Computed values

We ran r²SCAN on SrCuIrO5 (C2/c) (remark: has imaginary modes; may be too low, without LO-TO splitting) and found that its highest lattice vibrational frequency is 760 cm⁻¹.
When triclinic TiNa<sub>4</sub>O<sub>4</sub> (P-1) is calculated with r²SCAN, the highest lattice vibrational frequency is 810 cm⁻¹, the frequency of the highest longitudinal optical (LO) mode at the Γ point is 810 cm⁻¹, the average phonon frequency ⟨ω⟩ is 307 cm⁻¹, the Debye characteristic temperature from the first moment of the phonon spectrum is 588 K, the largest phonon DOS gap is 249 cm⁻¹ and the zero-point energy is 57.0 meV atom⁻¹.